Calculated properties

At the r2SCAN meta-GGA level, Sc2Rh2Ga3Ge (Cm, #8) shows a DOS at E_F of 0.48 per eV per atom.